Simulation summary

Hf2LiO6Y in P4/mmm was studied in PBE, where its formation energy equals -3.12 eV/atom.

Within PBEsol, strontiofluorite (strontium fluoride) (under biaxial strain of -2.25% in the (001) plane) is found to have a calculated band gap of 6.89 eV.

Hf2KLuO6 in Amm2 (P = 15 GPa) was studied in PBEsol, where its lattice constant a equals 7.992 Å, its lattice constant b equals 5.537 Å, its lattice constant c equals 5.637 Å, its density equals 8.881 g/cm³, its mean distance to the nearest neighbour equals 2.078 Å and its mean distance from the Lu site to its 5 nearest neighbours equals 2.282 Å.

Within PBE0, CsI4Sb in Cmmm is found to have a calculated band gap of 2.73 eV.

Cu4SnP4 in P-43m was studied in PBE, where its volume equals 18.7 Å³/atom.

Within PET-OMat-S (machine-learned potential), body-centered cubic lithium (body-centred cubic before optimization) is found to have a bulk modulus of 13 GPa. Experimentally, it has a bulk modulus of 11.6 GPa (300 K).

WMoN2 in P3m1 was studied in PBE, where its formation energy equals -0.11 eV/atom.

Cd4Pb2S5Se in P3m1 was studied in HSE06@PBE, where its calculated band gap equals 1.51 eV.

Si4Sn in R-3m was studied in GFN1-xTB (tight binding), where its volume equals 23.7 Å³/atom.

Cu2Mg in I4/mmm (uniaxially strained by -3% along [100]) was studied in PET-MAD-S 1.6 (machine-learned potential), where its energy relative to the unstrained cell equals 1.063 meV/atom and its uniaxial stress, positive in tension equals -0.814 GPa.

Within SevenNet-0 (machine-learned potential), Hg2SSe in P3m1 is found to have a formation energy of -0.16 eV/atom.

Within GW (G0W0 from PBE), HfPtS4 in P2/m ((100) plane strained biaxially by -3.6%, remaining dimensions unchanged) is found to have a calculated smallest direct gap of 1.220 eV.